DFT results

With PBEsol + Boltzmann transport, we obtain for Ta3B4 (#71) (remark: the same calculation in r2SCAN missed its lab check) an electron-phonon resistivity at 673 K along [100] of 20.2 μΩ·cm, an electron-phonon resistivity at 673 K along [010] of 26.0 μΩ·cm, an electron-phonon resistivity at 673 K along [001] of 29.0 μΩ·cm and an orientationally averaged phonon-limited resistivity at 673 K of 24.5 μΩ·cm.